Simulation summary

HSE06 gives a (10-10) slab of Rb2NaAs (P63/mmc) (film thickness 9.3 Å) a surface energy of 0.32 J/m².
HISS predicts that a (010) slab of ScMo5 (Cmmm) (film thickness 9.6 Å) (remark: doubtful: it includes the strain energy of another functional's geometry) has a surface energy of 4.79 J/m².
PET-OMat-S+D3(BJ) (machine-learned potential) predicts that a (010) slab of HgZn4S3Se2 (Imm2) (film thickness 7.9 Å) has a surface energy of 0.53 J/m².
HSEsol gives a (101) slab of NbSn2 (I4/mcm) (film thickness 8.6 Å) (remark: doubtful: it includes the strain energy of another functional's geometry) a surface energy of 1.21 J/m².
mBEEF predicts that the (101) surface of BaMg2Bi2 (I4/mmm) (8.8 Å film) (remark: doubtful: it includes the strain energy of another functional's geometry) has a surface energy of 0.46 J/m².
LDA predicts that a (010) slab of RuCo4Ni (Amm2) (film thickness 7.5 Å) (remark: doubtful: it includes the strain energy of another functional's geometry) has a surface energy of 3.51 J/m².
r²SCAN gives the (100) surface of In5Cl3I2 (C2/m) (6.3 Å film) a surface energy of 0.06 J/m².
r²SCAN predicts that a (100) slab of LaPdMnGe2 (I-4m2) (film thickness 4.2 Å) (remark: doubtful: it includes the strain energy of another functional's geometry) has a surface energy of 1.40 J/m².
GGA-PBEsol predicts that a (110) slab of NbNi (P4/mmm) (film thickness 3.8 Å) has a surface energy of 2.40 J/m².
SevenNet-0 (machine-learned potential) gives a (110) slab of TiW8 (I4/mmm) (film thickness 20.1 Å) a surface energy of 2.97 J/m².
r²SCAN+SOC predicts that a (110) slab of BaAg3Sb2 (C2/m) (film thickness 13.2 Å) (remark: doubtful: it includes the strain energy of another functional's geometry) has a surface energy of 0.59 J/m².
SevenNet-0 (machine-learned potential) predicts that a (100) slab of WCo2Ni (I-4m2) (film thickness 3.5 Å) has a surface energy of 2.66 J/m².